Computed values

## Ge(110):F with one F per top Ge, etch step (*Ge)GeF3 + H(g) → *Ge• + GeHF3(g) (H• breaking the last Ge-Ge back bond; once the site has reacted with 2 F2), 1.36 nm² cell
rev-vdW-DF2//r2SCAN+rVV10 results
remark: not checked against measurements
energy of adsorption before the reaction step (negative if bound): -0.05 eV

## amorphous SiO2 with 4.1 F per nm², ligand transfer F* + AlCl3 → Cl* + AlFCl2, which hands Cl to a top Si atom (originally bonded to 3 O and 1 F), 1.45 nm² cell
ωB97M-V//r2SCAN+rVV10 with a CCSD(T) cluster correction results
remark: not checked against measurements; one patch of a glass that a learned potential made; the surface is metastable, as it has a lower form
energy of adsorption before the reaction step (negative if bound): -0.85 eV
E_rxn, isolated reactants to isolated products: 0.34 eV
energy of the adsorbed product state with respect to the separated reactants: -0.59 eV
ΔE_des of the gaseous product: 0.94 eV

## H/Si(110) at a coverage of one H on each first-layer Si, reaction Si-H* + Si2Cl6 → Si-Si(SiCl3)Cl2* + HCl (ligand exchange on a hydrogen-ended surface; SiCl3 = trichlorosilyl), 1.25 nm² cell
RPBE//r2SCAN+rVV10 results
remark: not checked against measurements
energy change on reactant adsorption (adsorbed minus separated): 0.34 eV
E(separated products) − E(separated reactants): 1.45 eV
E(separated products) − E(separated reactants) at the best site found: 1.37 eV
pre-desorption reaction energy E_rxn (vs. separated reactants): 1.50 eV
volatile by-product desorption energy: -0.06 eV